## Be_Al at the 180° (11-20) domain wall in wurtzite AlN, armchair inversion domain wall, charge state q = -1, areal defect density 1/(107 Å²), flat-wall motion
HSE06 on r2SCAN+rVV10 geometries results
remark: not checked against measurements; uncorrected for its images' field, which can attract the wall
migration barrier for the domain-wall step through the defect, easier direction: 1.914 eV
ΔE‡ of the domain-wall step through the defect, harder direction: 1.914 eV
Ea for domain-wall motion past the defect (overall, easy direction): 2.144 eV
highest overall energy barrier for domain-wall motion past the defect in the harder direction: 2.160 eV

## amorphous In-Ga-Zn oxide (In:Ga:Zn = 1:3:6), O atom (neighbours Ga at 1.88 Å (which has 4 O), Zn at 1.93 Å (4 O), Zn at 1.96 Å (4 O)), defect-free, quenched sample 3, 1 eV broadening, energy scale calibrated to ZnO's measured peak
LAK with a full core hole on r2SCAN geometries results
remark: not checked against measurements; a learned potential made the glass
O K-edge XANES peak cross-section (only peak): 1.11 Mb

## Al(CH3)(ads) on NiAl(110), mixed Al–Ni termination, 0.94 nm² of surface per periodic cell
r2SCAN+rVV10//rev-vdW-DF2 results
remark: not checked against measurements; the surface itself rearranges
mean energy of formation per adsorbate from Al(s), CH4(g) and H2(g) at 10.7 per nm²: 0.16 eV

## polar orthorhombic ZrO2 (space group 29) with a cation-site Ge fraction of 9.38%, no applied stress, random alloy modelled by one Zr29Ge3O64 SQS, single-domain, axis convention: 1 the longest axis, 3 parallel to P on the fluorite-referenced branch
PBEsol results
remark: not checked against measurements; uncertain, as one strain is very soft
piezo coefficient d33: -2.4 pm/V
piezo coefficient d31: -5.3 pm/V
piezo coefficient d32: -3.1 pm/V
piezo coefficient d15: -9.9 pm/V
piezo coefficient d24: 20.7 pm/V

## Σ13 (111) twist grain boundary in fcc Rh
LAK + Landauer transport results
remark: the same calculation in r2SCAN missed its lab check
AR: 0.289 fΩ m²
average probability of electron reflection: 39.2 %
specific Landauer conductance (per unit area): 1.357 ×10¹⁵ S/m²

## the reaction SiFN(CH3)2* → SiN(CH3)2* + F* on Si-terminated NiSi2(111)
r2SCAN+rVV10//rev-vdW-DF2 results
remark: the same calculation in rev-vdW-DF2 missed its lab check
transition-state energy relative to the adsorbed reactant: 1.20 eV

## transition state in the aqueous cleavage of the P-O bond of PO(OH)2-OSi(OH)3 (a cluster model of phosphosilicate glass) by OH⁻, 3 further explicit waters, etchant at 1 mol/L, direct path with no adduct; at this point: P-O forms, P-O breaks and H transfer
B3LYP-D4/C-PCM results
P-O bond distance (bond to the leaving group): 2.407 Å
imaginary frequency (absolute value): 125 cm-1
forming P–O bond distance: 2.639 Å
bond angle between the attacking and departing groups: 178 deg

## fluorite CoSi2(110) slab carrying one F adatom per surface supercell, surface area per cell: 120 Å²
r2SCAN + Boltzmann transport results
remark: this method missed its lab check on pure metals; the bare face reconstructs in this cell
1 - p (0 for a specular surface): 0.592
thickness-normalized surface resistivity contribution, Δρ·t per surface, thick film, current-direction average: 10.26 μΩ cm nm
resistivity size-effect coefficient per surface, Δρ × t, thick-film limit, transport along [1-10]: 9.12 μΩ cm nm
resistivity size-effect coefficient per surface, Δρ × t, thick-film limit, transport along [001]: 11.47 μΩ cm nm
cross section for diffuse scattering per defect: 35.0 Å²
surface-defect resistivity increase times thickness, referred to the clean surface, per 1 nm⁻² of defects: 6.08 μΩ cm nm